Calculations on one impact of a neutral 25 eV Xe atom on reconstructed variant of F-bearing amorphous SiO2 (incident along the surface normal, aim point 0.1 Å from the topmost Si, trajectory 0.89 Å from F (0.8 Å above the top) and 0.10 Å from Si (0.4 Å below the top), T = 0 K) with r2SCAN molecular dynamics (remark: the total energy wasn't well conserved; one trajectory, not a mean; a learned potential made the glass) yield a max. recoil KE of any O slab atom of 1.29 eV, a max. recoil KE of any Si slab atom of 2.92 eV and a max. recoil KE of any F slab atom of 5.62 eV.